Simulation summary

## CuAlTe2 (Pm)
r2SCAN+D3(BJ)+SOC results
enthalpy of formation: -0.32 eV per atom

## As2 Cs1 K1 Zn2 (#164)
r²SCAN results
enthalpy of formation: -0.59 eV per atom

## K5 Na3 O4 (#44)
LDA results
remark: doubtful: it includes the strain energy of another functional's geometry
enthalpy of formation: -1.38 eV per atom

## Ni6InPdSn3Sb (Pmm2)
vdW-DF2 results
enthalpy of formation: -0.06 eV per atom

## Ti3TaNb3C7 (R3m)
PET-OMat-S (machine-learned potential) results
enthalpy of formation: -0.72 eV per atom

## Be1 Cd1 P4 Si2 (#82)
HSE results
enthalpy of formation: -0.30 eV per atom

## As1 Cu1 Mg1 (#156)
r2SCAN+D3(BJ) results
enthalpy of formation: -0.37 eV per atom

## Ni6 Si1 V1 (#123)
r2SCAN+rVV10 results
enthalpy of formation: -0.32 eV per atom

## Al1 Ge3 Ni2 (#20)
LDA results
remark: doubtful: it includes the strain energy of another functional's geometry
enthalpy of formation: -0.33 eV per atom

## Mg2Cd4Y3Ag3 (Imm2)
GGA-PBEsol results
enthalpy of formation: -0.28 eV per atom

## Ag3 Au7 (#12)
N12 results
enthalpy of formation: -0.05 eV per atom

## Al1 Au2 Pd3 (#65)
PET-OMat-S (machine-learned potential) results
enthalpy of formation: -0.47 eV per atom